Calculated properties

Task: estimate the SOGGA result for Cd₅PbTe₂S₄ (space group #1).
Answer: enthalpy of mixing ΔH_mix from the R3 end members PbCd₅S₆ and PbCd₅Te₆ 1.310 meV/atom